Computed values

Ti11Co2NiC11 (P4/mmm), double counting: fixed, bands: pbesol, kelvin: 600 by PBEsol+DMFT at 600 K with a fixed double counting, paramagnetic => gap in the paramagnetic DMFT spectral function 0.0 eV, mass enhancement m*/m from DFT+DMFT 2.56, γ_DMFT per f.u. 104.0 mJ/(mol K²), largest long-time local moment (z component, paramagnetic DMFT) 1.04 μB, max. local √⟨m_z²⟩ (DMFT) 1.63 μB
trigonal Co2GaB (P-3m1, #164) by r2SCAN => largest atomic magnetic moment 0.66 μB, magnetisation μ0M 0.00 T, abs(P(EF)) 0.00 %, energetic preference for ferromagnetism over the lowest-lying alternative ordering -18 meV per magnetic atom
orthorhombic MnPoO3 (Pbca, #61) by r2SCAN+U => magnetization M 0.00 μB per atom
trigonal VCo3Be2 (P-3m1, #164) by r2SCAN => largest atomic magnetic moment 0.68 μB, magnetisation μ0M 0.00 T, abs(P(EF)) 0.00 %, energetic preference for ferromagnetism over the lowest-lying alternative ordering -6 meV per magnetic atom
monoclinic Mg3BeO4 (Cm, #8) by HSE06 => ΔHf -2.77 eV atom⁻¹
LaPd6Si3 (Pnma) by r2SCAN => cell volume per atom 16.8 A^3/atom
murdochite-type PbCu6O8 by r2SCAN+U => largest atomic magnetic moment 0.62 μB, magnetisation μ0M 0.00 T, energetic preference for ferromagnetism over the lowest-lying alternative ordering -52 meV per magnetic atom
orthorhombic SrCd2O3 (Immm, #71) by r2SCAN => shear modulus of elasticity 54 GPa, E 141 GPa